Simulation summary

cobalt disilicide [Fm-3m], Y diffusion by exchange with a vacancy, substituting for Co, as a complex with a vacant Co site by optB86b-vdW on r²SCAN geometries (remark: not checked against measurements; the host rearranges differently round the pair and the lone vacancy; in the lowest pair an atom of Si has filled the Co vacancy and left its own site empty) => vacancy–solute binding energy, positive for attraction 1.60 eV
ordered Mg0.25Zn0.75Se [P-43m], Si interstitial defect (Si_i), ordered alloy by DD-RSH-CAM (remark: a lower state may be missing; the guest may have taken a host atom's site; this method missed its lab check) => trap level Et − Ev (4+/2+) 1.11 eV, trap depth Ec − Et (4+/2+) 2.26 eV
purple plague [Fm-3m], Zn diffusion by exchange with a vacancy, Al-substitutional, in a pair with V_Al, rich limits at Δμi = 0 or zero vacancy formation energy, whichever is reached first, without other compounds by r2SCAN (remark: this method missed its lab check; diffusion in real samples may be far faster) => Ea for diffusion, equilibrium cv, Au-rich 2.24 eV, Ea for diffusion, equilibrium cv, Al-rich 2.96 eV
B-tantalum pentoxide, Pt interstitial defect (Pt_i) by HSE06 (remark: not converged with the cell's size; a lower state may be missing; spin-orbit coupling matters here, and is left out; less sure for a partly filled d or f shell; a charge may not be stable; an unsure finite-size correction; the carriers may be the host's own; the host's gap is unsure; this method missed its lab check) => trap level Et − Ev (6+/5+) 0.14 eV